First-principles data

| Compound | Symmetry | Method | Result | expt. |
|---|---|---|---|---|
| Th2CN4 | No. 64 | DD-r2SCANH with spin-orbit coupling | offset of the lowest direct gap above the band gap computed with DD-r²SCANH 0.11 eV | - |
| SnS (tin monosulfide) | No. 40 | vdW-DF3-opt2 | heat of formation -0.53 eV atom⁻¹ | SnS (Pnma): formation enthalpy = -105 kJ/mol |